Calculated properties

When an O atom (neighbours Zn at 2.12 Å (which has 5 O), In at 2.12 Å (6 O), In at 2.13 Å (6 O), Zn at 2.14 Å (6 O)) in amorphous In-Ga-Zn oxide (In:Ga:Zn = 3:1:1) (defect-free, quenched sample 8, 1 eV broadening, energy scale calibrated to ZnO's measured peak) is calculated with r2SCAN with half a core hole (remark: not checked against measurements; a learned potential made the glass), the O K-edge XAS peak cross-section (1st of 2 peaks) is 0.87 Mb and the oxygen K-edge photoabsorption cross section at peak 2 of 2 is 1.44 Mb.